DFT results

Crystal & Symmetry & System & Method & Remark & Result \\
\hline
CoRuGeSi & P4mm & - & PBE & - & mean atomic volume 13.1 Å³ per atom \\
Ti3Mn3Sn2 & P-6m2 & - & PBEsol & doubtful: it includes the strain energy of another functional's geometry & ΔHf -0.07 eV atom⁻¹ \\
trigonal ordered Ta0.5Nb0.5N & No. 164 & (0001) plane strained biaxially by -2.4% & PET-OMAD-S (machine-learned potential) & - & strain energy 24.66 meV per atom; mean in-plane stress σ∥ (positive = tensile) -16.71 GPa \\
magnetite (Fe3O4) & Fd-3m & - & PBE & doubtful: the average over energy may be far from the value at the Fermi level itself, and can even change the other way & degree of spin polarisation around EF -70.00 % \\
orthorhombic HfTa & No. 65 & - & PBEsol & - & mean atomic volume 19.2 Å³ per atom \\
rhombohedral InGaSe3 & No. 155 & - & PBEsol & - & mass density 5.989 g/cm³; mean nearest-neighbor separation 2.613 angstrom; cell length a 6.710 angstrom; c lattice constant 17.98 angstrom; mean distance between the selenium site and the 4 closest atoms 2.682 angstrom \\
Li2PtF6 & P42/mnm & +2% biaxial strain in the (001) plane & PBE & - & strain energy 2.736 meV per atom; mean in-plane stress σ∥ (positive = tensile) 1.781 GPa \\
monoclinic Ag2PbTe3 & No. 9 & - & MACE-MPA-0 (machine-learned potential) & - & K0 35 GPa \\
tetragonal RhPtAl2 & No. 123 & - & LDA & - & ΔHf -1.03 eV atom⁻¹ \\
monoclinic CuSbI4 & No. 10 & - & LDA & - & mass density 5.900 g/cm³; mean nearest-neighbor separation 2.815 angstrom; cell length a 6.658 angstrom; b 4.089 angstrom; c lattice constant 7.177 angstrom; angle β between the conventional lattice vectors a and c 93.60 deg \\
monoclinic HfTaSiGe & No. 6 & - & PBE & doubtful: it includes the strain energy of another functional's geometry & ΔHf -0.42 eV atom⁻¹ \\
BaFe2HfO6 & P4/mmm & - & PBE & - & mean atomic volume 11.1 Å³ per atom \\
trigonal Pb3S2Se & No. 164 & uniaxially strained by +0.75% along [11-20] & MACE-MPA-0 (machine-learned potential) & - & mean atomic volume 28.3 Å³ per atom \\
ZrTi2V2N5 & Immm & +0.5% biaxial strain in the (001) plane & PBE & - & density of states N(E) averaged over approximately EF ± 0.2 eV 0.619 states/eV per atom; strain energy 0.781 meV per atom; mean in-plane stress σ∥ (positive = tensile) 2.627 GPa \\
tetragonal GdCoAgB2 & No. 119 & under 8 GPa & PBEsol & - & mean atomic volume 12.0 Å³ per atom \\
orthorhombic Ga4Al2P5As & No. 25 & uniaxially strained by -0.5% along [010] & r2SCAN & - & hole effective mass (harmonic mean over directions) 0.261 m_0 \\
BiSb5Se2Te7 & - & nanosheet & LAK & doubtful & electron affinity (EA) 4.28 eV \\
orthorhombic PbCd2S3 & No. 65 & - & AM05 & - & ΔHf -0.33 eV atom⁻¹ \\
hexagonal WMoN2I2 & No. 187 & - & r²SCAN+rVV10 & - & density of states N(E) averaged over approximately EF ± 0.2 eV 0.428 states/eV per atom \\
Y5Si3 & P63/mcm & -0.5% uniaxial strain along [0001] & r2SCAN & - & mean atomic volume 24.7 Å³ per atom \\
triclinic SnGeS3Se & No. 1 & (001) plane strained biaxially by +1.5% & PBEsol & - & mean atomic volume 26.6 Å³ per atom \\
trigonal WNb2 & No. 164 & - & LDA & - & density of states N(E) averaged over approximately EF ± 0.2 eV 0.829 states/eV per atom; mean carrier speed at the Fermi energy 5.394 10⁵ m/s \\
orthorhombic SrHfO3 & No. 74 & (001) plane strained biaxially by -3% & PBE & - & electron band mass 0.58 m_0 \\
tetragonal TlRbH2 & No. 123 & - & r2SCAN & - & computed Eg (direct) 1.554 eV \\